PdAgCuO$_{4}$ (Imma), (001)-plane biaxial strain: -1% | PBEsol+DMFT | largest lasting moment of a d shell in the paramagnet 0.452 μB | largest instantaneous moment of a d shell 1.137 μB | mass enhancement of the quasiparticles 2.037
C$_{3}$H$_{3}$N$_{7}$Se$_{3}$ (P-1) | r2SCAN+D3(BJ) | volume 13.8 Å³ per atom